Crystal	Symmetry	System	Functional	Remark	Result
low quartz (SiO$_2$)	-	Pd-for-Si substitution, net spin 2 μB at charge 0 and 1 μB at charge -1, in a metastable form at charge -1	DD-r2SCAN	the spin is unsure; a lower state was found; such values missed their lab check	Franck–Condon shift d$_{FC}$ in charge state 0, from the geometry of charge state -1 1.20 eV; S (q = 0, from the q = -1 geometry) 43; effective phonon energy at charge 0, 0/-1 configuration coordinate 21 meV; Franck–Condon shift d$_{FC}$ in charge state -1, from the geometry of charge state 0 1.25 eV; S (q = -1, from the q = 0 geometry) 38; effective phonon energy at charge -1, 0/-1 configuration coordinate 26 meV
diamond cubic Si	-	substitutional S impurity neighboring interstitial Ni, net spin 0 μB at charge 0 and 1 μB at charge -1, in a metastable form at charge 0	HSE06	it has rearranged away from the named sites; such values missed their lab check	Franck–Condon shift d$_{FC}$ in charge state 0, from the geometry of charge state -1 0.11 eV; S (q = 0, from the q = -1 geometry) 5.3; effective phonon energy at charge 0, 0/-1 configuration coordinate 21 meV; Franck–Condon shift d$_{FC}$ in charge state -1, from the geometry of charge state 0 0.11 eV; S (q = -1, from the q = 0 geometry) 5.3; effective phonon energy at charge -1, 0/-1 configuration coordinate 21 meV
β-Si$_3$N$_4$	-	As-for-N substitution, on the N site with 3 Si neighbours at a mean 1.73 Å, net spin 0 μB at charge +2 and 1 μB at charge +1	r2SCAN	one charge is never the lowest (negative U); such values missed their lab check	Franck–Condon shift d$_{FC}$ in charge state +2, from the geometry of charge state +1 1.08 eV; S (q = +2, from the q = +1 geometry) 26; effective phonon energy at charge +2, +2/+1 configuration coordinate 36 meV; Franck–Condon shift d$_{FC}$ in charge state +1, from the geometry of charge state +2 1.77 eV; S (q = +1, from the q = +2 geometry) 67; effective phonon energy at charge +1, +2/+1 configuration coordinate 24 meV
monoclinic HfO2	P21/c	Rh on Hf's site, net spin 0 μB at charge -3 and 1 μB at charge -4, in a metastable form at charge -3	r2SCAN	a lower electronic state was found; one charge is never the lowest (negative U); such values missed their lab check	Franck–Condon shift d$_{FC}$ in charge state -3, from the geometry of charge state -4 1.29 eV; S (q = -3, from the q = -4 geometry) 37; effective phonon energy at charge -3, -3/-4 configuration coordinate 30 meV; Franck–Condon shift d$_{FC}$ in charge state -4, from the geometry of charge state -3 1.35 eV; S (q = -4, from the q = -3 geometry) 47; effective phonon energy at charge -4, -3/-4 configuration coordinate 25 meV
4H-SiC	P63mc	interstitial Co, net spin 2 μB at charge +1 and 1 μB at charge 0, in a metastable form at charge +1	HSE06	one charge is never the lowest (negative U); such values missed their lab check	Franck–Condon shift d$_{FC}$ in charge state +1, from the geometry of charge state 0 0.47 eV; S (q = +1, from the q = 0 geometry) 12; effective phonon energy at charge +1, +1/0 configuration coordinate 32 meV; Franck–Condon shift d$_{FC}$ in charge state 0, from the geometry of charge state +1 0.46 eV; S (q = 0, from the q = +1 geometry) 12; effective phonon energy at charge 0, +1/0 configuration coordinate 32 meV
InGaZnO$_4$	P2/m	Os-for-Ga substitution, with its cations ordered, net spin 2 μB at charge +1 and 3 μB at charge 0	HSE06	a lower electronic state was found; such values missed their lab check	Franck–Condon shift d$_{FC}$ in charge state +1, from the geometry of charge state 0 1.26 eV; S (q = +1, from the q = 0 geometry) 30; effective phonon energy at charge +1, +1/0 configuration coordinate 39 meV; effective phonon energy at charge 0, +1/0 configuration coordinate 30 meV; PL FWHM (0 K, hole capture, initial charge 0) 0.50 eV
alpha-Al$_2$O$_3$	-	Ga-for-Al substitution, net spin 0 μB at charge 0 and 1 μB at charge -1	r2SCAN	one charge is never the lowest (negative U); such values missed their lab check	Franck–Condon shift d$_{FC}$ in charge state 0, from the geometry of charge state -1 1.96 eV; S (q = 0, from the q = -1 geometry) 34; effective phonon energy at charge 0, 0/-1 configuration coordinate 52 meV; effective phonon energy at charge -1, 0/-1 configuration coordinate 44 meV; PL FWHM (0 K, hole capture, initial charge -1) 0.80 eV
hexagonal GaN	-	Sn-for-Ga substitution neighboring a Ga monovacancy, net spin 1 μB at charge -1 and 0 μB at charge -2	DD-r2SCAN	such values missed their lab check	Franck–Condon shift d$_{FC}$ in charge state -1, from the geometry of charge state -2 0.61 eV; S (q = -1, from the q = -2 geometry) 14; effective phonon energy at charge -1, -1/-2 configuration coordinate 38 meV; Franck–Condon shift d$_{FC}$ in charge state -2, from the geometry of charge state -1 0.68 eV; S (q = -2, from the q = -1 geometry) 14; effective phonon energy at charge -2, -1/-2 configuration coordinate 42 meV